Computed values

r²SCAN molecular dynamics gives the recoil ejection of SiCl from the surface of Si0.5Ge0.5(100)-(2×1) with one H on each dimer atom, then H replaced by Cl at 4.9 per nm² (kick along the outward normal to the group SiCl as a whole, which has 3 Si-Ge bonds to the surface and whose Si lies 2.03 Å below the highest atom, 1.22 nm² cell at 0 K, one trajectory after a recoil of 7.965 eV) a spin magnetic moment within the atom-centered spheres of the SiCl at 120.3 fs into the trajectory of 0.17 μ_B, a spin magnetic moment within the atom-centered spheres of the SiCl at 148.9 fs into the trajectory of 0.21 μ_B and a spin magnetic moment within the atom-centered spheres of the SiCl at 181.9 fs into the trajectory of 0.25 μ_B.